V₃NiPt₄ (Pmmm) was studied in DFT-r2SCAN, where its 3d-projected electron count per V site in the occupied bands equals 3.8, its mean energy of the filled vanadium 3d states measured from the Fermi level equals -2.15 eV, its 3d-projected electron count per Ni site in the occupied bands equals 8.8, its mean energy of the filled nickel 3d states measured from the Fermi level equals -1.80 eV, its 5d-projected electron count per Pt site in the occupied bands equals 8.9 and its mean energy of the filled platinum 5d states measured from the Fermi level equals -4.29 eV.
LaIr3AuB (P6/mmm) was studied in DFT-r2SCAN, where its 5d-projected electron count per Au site in the occupied bands equals 9.5, its mean energy of the filled gold 5d states measured from the Fermi level equals -4.75 eV, its 2p-projected electron count per B site in the occupied bands equals 2.5 and its mean energy of the filled boron 2p states measured from the Fermi level equals -4.86 eV.